Calculated properties

spinel Ni2ZnO4 by DFT (PBEsol) → mass per unit volume 6.035 g/cm^3, average nearest-neighbor distance 1.939 Å, unit-cell parameter a 8.159 Å, mean Zn–neighbor distance (4 nearest neighbors) 1.958 Å
PtS2 in P-3m1, sheet, 1 layer by MS2 → computed direct band gap 2.218 eV
beta-cristobalite silica in #122, Si-site Ga, +1% (001) epitaxial strain, dopant fraction 1/8 by DFT (PBE) → substitution energy 5.78 eV
ordered Mg0.5Cd0.5Te in #156 by HSE06@PBE → computed largest energy gap near the Fermi level 2.178 eV, computed highest occupied to lowest unoccupied eigenvalue gap 2.178 eV
GeSb2STe3 in R3m, neutral Ge-on-Te antisite (next to 6 Sb), 28-atom cell by DFT-LDA → computed highest occupied to lowest unoccupied eigenvalue gap 0.000 eV
L12 Pd3Au, (1 1 1) face, 6.8 Å thick film by DFT (PBEsol) → workfunction 5.49 eV
tetradymite-type Sb2SeTe2 in #166, 2D sheet, layer number N = 1 by r²SCAN+D4 → formation energy from the elements -0.15 eV/atom
CaAlBSnO6 in #146 by DFT (PBEsol) (remark: doubtful: the cell and its end members may not have kept one structure) → excess enthalpy over a mechanical mixture of R-3 CaB2SnO6 and R-3 CaAl2SnO6 151.8 meV atom⁻¹